With r2SCAN+rVV10, we obtain for a surface Hf atom (bonded to 6 O, and to O of the adsorbate; 1.1 Å below the adsorbate-free surface's top heavy atom) beside intact adsorbed EtOH on hydroxylated monoclinic HfO2(001) surface (7.6 bridging OH/nm²) (adsorbed at a surface density of 0.95 × 10¹⁴ per cm²) a minimum bond distance r_min(Hf–O) of 1.98 Å, a d_max(Hf–O) of 2.25 Å and a r(Hf_surf–O_ads) of 2.35 Å.